DFT results

formula & symmetry & method & remark & energy of mixing from InTe and InSe in the R-3m structure [meV/atom] \\
\hline
monoclinic In2TeSe & P2/m, No. 10 & DFT-LDA & doubtful: it includes the strain energy of another functional's geometry & 9.382 \\